Simulation summary

| compound | symmetry | system | theory | remark | result |
|---|---|---|---|---|---|
| SrSiS₃(1 0 0) surface | C2/m | terminated by Sr over 2 S, from the bulk band edges | HSE06 hybrid DFT | - | ionization potential 6.6 eV |
| Pr₂SiO₄(CN₂) | P-1 | (1 0 0) face, terminated by N over Pr | r2SCAN meta-GGA | 4f levels left out | energy of occupied surface states above the valence band maximum 0.64 eV; offset of the empty surface band minimum below the bulk CBM 0.26 eV; mean in-plane tensile surface stress 0.3 N/m |
| rutile germanium dioxide | - | Ga_Ge defect | r2SCAN with HSE06 band edges | further charges may be stable | FWHM at 300 K of the luminescence from electron capture by a centre of charge 0 0.65 eV |
| magnesium phosphide MgP₂ | P4₃2₁2 | (1 0 1) face, terminated by MgP over P | r2SCAN meta-GGA | - | mean in-plane tensile surface stress 0.9 N/m |
| potassium hexafluoroiridate(V) (KIrF₆) | R-3 | (11-20) face, terminated by F over F, F and KIr, from the bulk band edges | HSE06 hybrid DFT | - | electron affinity 6.8 eV |
| magnesium beryllium selenide MgBeSe₂ | I-42d | Seᵢ defect | r2SCAN with HSE06 band edges | further charges may be stable | unpaired electron number in the q = +2 state 0.00; unpaired electron number in the q = 0 state 0.00; unpaired electron number in the q = -1 state 1; unpaired electron number in the q = -2 state 0.00 |
| wurtz-stannite Ag₂CdGeS₄(1 1 0) surface | - | terminated by Cd over S, from the bulk band edges | HSE06 hybrid DFT | - | ionization potential 6.0 eV |
| aluminum ruthenium oxide AlRuO₄ | P2₁/c | - | r2SCAN meta-GGA | - | formation enthalpy -2.0 eV atom⁻¹ |
| SrSnTeO₆ | P312 | F_O defect | r2SCAN with HSE06 band edges | - | unpaired electron number in the q = +1 state 0.00; unpaired electron number in the q = 0 state 1; unpaired electron number in the q = -1 state 0.00 |
| barium calcium uranium oxide Ba₂CaUO₆ | P2₁/c | (1 0 -1) face, terminated by O over O, from the bulk band edges | r2SCAN meta-GGA | - | electron affinity 3.3 eV |
| strontium platinum iridium oxide Sr₂PtIrO₆ | C2/m | (1 0 0) face, terminated by Sr over O, from the bulk band edges | r2SCAN meta-GGA | The ionisation energy lies outside the usual range, so it may be wrong | electron affinity 0.8 eV |
| 2H-aluminum nitride | - | Y_Al–Y_Al | HSE06 hybrid DFT | shallow levels aren't counted | q_max (most positive stable charge) 1 e; minimum stable charge -1 e |